Computed values

Compound & Case & Theory & Remark & Substitution energy [eV] \\
\hline
D019 trititanium aluminide & point defect Mg$_{\mathrm{Al}}$, substitution level 1/6 & vdW-DF-C09 & doubtful: it includes the strain energy of another functional's geometry & 1.9 \\